Simulation summary

Crystal; Symmetry; Case; Method; Electronic DOS in a window of about ±0.4 eV centered on the Fermi energy [states/eV per atom]
CuNiAl12; R-3, No. 148; -1.5% uniaxial strain along [11-20]; hybrid DFT (HSE06); 0.311
C8H7Cl4N2O2; P21/m, No. 11; at 3 GPa; rVV10; 0.044